Calculated properties

Within r2SCAN+rVV10//rev-vdW-DF2, the reaction Ta(N(CH3)2)5* → Ta(N(CH3)2)4* + N(CH3)2* on N-terminated ε-TaN(10-11) (remark: the same calculation in rev-vdW-DF2 missed its lab check; no saddle, as the path falls straight to the products) is found to have an energy of the proposed path's top above the adsorbed reactant of 0.00 eV and an energy of the proposed path's top relative to the gas-phase reactant of -3.18 eV. Within r2SCAN+rVV10, the reaction Si-CH3 + H2S → Si-SH + CH4 of one molecule with one Si-CH3 bond in amorphous SiCN:H with a hydrogen content of 39 at.% (simulation cell Si₃₆N₂₂C₂₈H₅₄) (at one 1.87 Å bond picked for a low product, with the attacked Si bonded to 2 N and 2 C, and the leaving C to 3 H and 1 Si at angles of 109°, 110° and 114° to the bond, in the product) (remark: the glass is a bond-switching model) is found to have a distance from the attacked Si to the molecule's S of 2.18 Å. Within r2SCAN (VASP), As on Au's site at the coherent twin boundary on (111) in Au (space group Fm-3m) (relative to its site in the bulk) (remark: not checked against measurements) is found to have a site energy (0.0 Å from the fault's middle, in hexagonal stacking) of -0.033 eV, a site energy (2.4 Å from the fault's middle, in cubic stacking) of -0.029 eV and a site energy (4.8 Å from the fault's middle, in cubic stacking) of -0.003 eV. the gas-phase reaction Co(MeCp)2 + H2O → Co(MeCp)(OH) + MeCpH was studied in PBE0-D3(BJ) (remark: not checked against measurements; a ground state's spin is unsure), where its reaction enthalpy at 298 K equals 95.0 kJ/mol and its reaction entropy at 298 K and 1 bar equals 70 J/(mol K). a bilayer of α-In2Se3 (fourfold side down) on α-In2Se3 (fourfold side up) sliding from AcBbA BcCaB to AcBbA CaAbC stacking (at +1% biaxial strain, sites lettered from the bottom, anions in capitals) was studied in optB86b-vdW (remark: not checked against measurements; a layer's own planes slip at some shifts, so it may keep its form only by symmetry; sensitive to the choice of valence shells; a change to the β form may be easier than sliding), where its sliding barrier equals 22.41 meV per unit cell and its sliding barrier per area equals 1.549 meV/Å². A surface Ir atom (bonded to 9 Ir, and to N of the adsorbate; 0.2 Å above the adsorbate-free surface's top heavy atom; one of 3 alike) beside intact adsorbed HfCp(NMe2)3 on pristine iridium (111) substrate (at a coverage of 0.98/nm²) was studied in PBEsol ΔSCF on r2SCAN+rVV10 geometries (remark: its lab check passed, but had no case like this), where its core-level Ir 4f7/2 binding energy (from the Fermi level, calibrated to one measured line) equals 60.63 eV and its core-level Ir 4f7/2 binding-energy shift (relative to the substrate's own line) equals -0.18 eV. the first intermediate in the aqueous cleavage of the Si-O bond of SiF3-OSi(NH2)3 (a cluster model of silicon oxynitride) by OH⁻ (3 further explicit waters, etchant at 1 mol/L, associative path; at this point: adduct) was studied in B3LYP-D4/C-PCM, where its Si-O distance (bond to the leaving group) equals 1.623 Å. XeF₂ adsorption on the bare alpha-quartz SiO₂(0001) slab capped by siloxane bridges (molecular adsorption, coverage 0.70 nm⁻²) was studied in r2SCAN+rVV10, where its net Bader charge on the adsorbate equals 0.00 e and its vacuum level shift on adsorption equals 0.02 eV. a single iridium adatom on the clean (001) face of tetragonal W₂N isostructural with β-Mo₂N was studied in rev-vdW-DF2 (remark: the surface is metastable, as it has a lower form), where its distance to the nearest N atom (at the easiest hop's saddle) equals 2.31 Å, its height above the clean surface's outermost atom (at the easiest hop's saddle) equals 1.61 Å, its Bader charge (at the easiest hop's saddle) equals -0.56 e and its magnitude of its Hirshfeld spin moment (at the easiest hop's saddle) equals 0.00 μB. An In atom (bonded to 6 O at 2.14 to 2.28 Å) in amorphous oxide with a metal composition of In:Ga:Zn = 2:1:1 (melt-quench model no. 5, without defects) was studied in LAK on r2SCAN geometries (remark: such values missed their lab check, which had only other elements; a learned potential made the glass), where its quadrupole coupling C_Q of ¹¹⁵In equals 140 MHz. Within r2SCAN on HSE06 geometries, manganese incorporated on the hafnium sublattice (Mn_Hf) in monoclinic HfO₂ (space group P2₁/c) (charge +2, spin 5/2, about C1 symmetry, nucleus: O with 3 Hf at 2.05 to 2.12 Å, 5.23 Å from the atom with the most spin) (remark: in a test radical the isotropic part was over 25% off the all-electron value) is found to have an isotropic ¹⁷O hyperfine coupling a of -3.63 MHz and an axial ¹⁷O hyperfine coupling b (A∥ = a + 2b) of -3.60 MHz. Within transition-state theory on RPBE//r2SCAN+rVV10, the reaction BH3(g) → BH2* + H* (dissociative adsorption) at neighbouring atoms of two dimers in one row (bare Ge and bare Ge) on 2×1-reconstructed clean Si(001) (2.36 nm² slab cell) (remark: r2SCAN+rVV10 missed its lab check on barriers; a higher saddle may lie on the way) is found to have a log10 of the rate of crossing the barrier in s⁻¹ (from the gas at 1 Torr, per free site, 1000 °C) of 3.4, a log10 of the rate constant of crossing the barrier in s⁻¹ (from the adsorbed state, 400 °C) of 5.6, a log10 of the rate constant of crossing the barrier in s⁻¹ (from the adsorbed state, 600 °C) of 7.4, a log10 of the rate constant of crossing the barrier in s⁻¹ (from the adsorbed state, 800 °C) of 8.5 and a log10 of the rate constant of crossing the barrier in s⁻¹ (from the adsorbed state, 1000 °C) of 9.2. Within LAK on r2SCAN geometries, an O atom (of a hydroxyl; neighbours Zn at 1.91 Å (which has 3 O), In at 2.11 Å (6 O), Zn at 2.40 Å (5 O); H at 0.998 Å; 1.0 Å from the defect) at interstitial H (charge -1; as a hydroxyl; nearest metals Zn at 2.2 Å, Zn at 2.4 Å, In at 2.8 Å, Ga at 2.9 Å and Zn at 3.1 Å) in glassy InGaZnO₄ (remark: such values missed their lab check; a learned potential made the glass; metals trap two of the electrons, and in HSE06 such forms are almost never as stable as charge +1; includes a lasting rearrangement of the glass; the sign means little, as η is near 1) is found to have a quadrupole coupling C_Q of ¹⁷O of -5.09 MHz and a field-gradient asymmetry η of 0.82. Within LDA, wurtzite GaN with Ca on 16.7% of the cation sites and Zr on 16.7% of the cation sites (stress-free, one quasi-random Ga32Ca8Zr8N48 cell) (remark: not checked against measurements) is found to have a lattice constant a of 3.325 Å and a lattice constant c of 5.240 Å. a-In-Zn-O (In:Zn = 1:2) containing an H_i defect (156-atom cell, configuration 2, Fermi energy at the conduction band edge, ½H₂ reference) was studied in HISS (remark: a learned potential made the glass; not checked against measurements), where its formation energy at the most stable site (charge -1, counting only the hydride at -1) equals 0.43 eV and its formation energy at the most stable site (charge -1, as a hydroxyl beside two trapped electrons) equals -0.08 eV. Nb single atom + V_S(top) in free-standing 1T-PtS₂ monolayer was studied in rev-vdW-DF2 on r2SCAN+rVV10 geometries (remark: not checked against measurements; a trap on the path costs more to leave; from below, a trap on the path costs more to leave; assumes that the spin changes freely), where its barrier to pass through the sheet from where it lands (from above) equals 0.86 eV and its barrier to pass through the sheet from where it lands (from below) equals 0.00 eV. a 5-layer stack of MoS2 in AbA CaC AbA BaB AbA stacking (stacking listed bottom to top, anions in uppercase) was studied in rev-vdW-DF2 with spin-orbit coupling (remark: not checked against measurements), where its valence band maximum relative to the vacuum above (at Γ) equals -5.550 eV, its share of the valence band maximum on layer 1 from the bottom equals 5 %, its share of the valence band maximum on layer 2 from the bottom equals 23 %, its share of the valence band maximum on layer 3 from the bottom equals 39 %, its share of the valence band maximum on layer 4 from the bottom equals 27 % and its share of the valence band maximum on layer 5 from the bottom equals 6 %. the gas-phase reaction Fe(C4H6)(CO)3 → Fe(C4H6)(CO)2 + CO (C4H6: butadiene) was studied in a collision-limit estimate on PBE0-D3(BJ) (remark: not checked against measurements; a ground state's spin is unsure), where its log10 of an upper bound on the high-pressure rate constant in s⁻¹ (200 °C) equals 0.4, its log10 of an upper bound on the high-pressure rate constant in s⁻¹ (300 °C) equals 3.7 and its log10 of an upper bound on the high-pressure rate constant in s⁻¹ (400 °C) equals 6.1. Within HSE06, a substitutional fluorine dopant (F_C) in cubic diamond (C) (charge -1, spin 1, about C3v symmetry, nucleus: C with 4 C at 1.54 to 1.55 Å, 2.51 Å from the atom with the most spin, mean of 3 alike) is found to have a principal ¹³C hyperfine value (smallest in size) of 5.63 MHz, a principal ¹³C hyperfine value (middle in size) of 7.79 MHz, a principal ¹³C hyperfine value (largest in size) of 7.83 MHz and a core-polarization part of the isotropic ¹³C hyperfine coupling of -0.95 MHz. Within scalar-relativistic PBE0, a two-atom system of uncharged Se and Zr in free space (lowest electronic state found, relative to the separated-atom limit) (remark: not checked against measurements) is found to have an interaction energy (2.2 Å apart) of -4.988 eV. the elementary step AlH(CH₃)₂F* + * → AlH(CH₃)F* + CH₃* on Al-terminated RuAl(100) was studied in harmonic transition-state theory on r2SCAN+rVV10//rev-vdW-DF2 (remark: the same calculation in rev-vdW-DF2 missed its lab check on barriers; an earlier saddle may be higher), where its log10 of the forward rate constant in s⁻¹ (200 °C) equals 4.7, its log10 of the forward rate constant in s⁻¹ (300 °C) equals 6.1, its log10 of the forward rate constant in s⁻¹ (400 °C) equals 7.0 and its log10 of the backward rate constant in s⁻¹ (300 °C, per site at unit coverages) equals 6.6. Within r2SCAN+rVV10, a 5-atom Mo cluster on TiN(111), with a full layer of O in the places of the next N, and H on one O in three (no chemical reaction with the support) (remark: this method missed its lab check; rests on an intact structure that is metastable against reacting with the surface; an idealized termination) is found to have an energy of the heaped or upright form less the flat-lying form of -1.18 eV. The reaction EtOH → OEt* + H* (by O-H scission; EtOH = ethanol) on amorphous Ta2O5 with 4.7 OH per nm² (1.27 nm² cell) was studied in r2SCAN+rVV10 (remark: one patch of a glass that a learned potential made; the slab has a lower form), where its length of the new H-O bond in the product equals 0.96 Å and its length of the new O-Ta bond in the product equals 1.90 Å. Within r2SCAN+rVV10, the reaction HfCp(NMe2)3 → C11H22HfN3* + H* (by C-H scission; HfCp(NMe2)3 = (cyclopentadienyl)tris(dimethylamido)hafnium) at a full inhibitor layer of HCOOH (bound by HCOOH → CHO2* + ½ H2; 7.4 per nm²), less one molecule per cell, on bare W(110) (1.48 nm² cell) (remark: not checked against measurements) is found to have a transition-state energy (relative to the separated reactants) of 0.00 eV, an activation barrier (from the adsorbed state) of 1.04 eV and a shift of the transition-state energy by the inhibitor (inhibited less uninhibited surface, each at its best site) of 3.21 eV.